Simulation summary

Task: estimate the PBEsol on HSE06 geometries result for a defect pair of an aluminum substitutional on hafnium and an aluminum substitutional on hafnium in ferroelectric orthorhombic HfO2 (charge -1, spin 1/2, about C1 symmetry, nucleus: O with 1 Al at 1.87 Å and 2 Hf at 2.15 to 2.26 Å, 2.85 Å from the atom with the most spin) (remark: this charge is never the stable one; the electron may be partly the host's own).
Answer: Fermi contact hyperfine coupling a_iso of ¹⁷O -4.92 MHz, electron–nuclear dipolar coupling constant T for ¹⁷O (A∥ = A_iso + 2T) -8.38 MHz, CQ(¹⁷O) 2.29 MHz and Voronoi spin population of the atom 0.052 electrons